With r²SCAN, we obtain for Au substituting for Mo in alpha-MoO3 [Pnma] (25% Au) (remark: doubtful: the moment doesn't fit the electron count, so bands are partly filled on this k-mesh) a total spin moment per cell of 1.366 Bohr magnetons and a largest local magnetic moment (spin contribution) of 0.753 Bohr magnetons.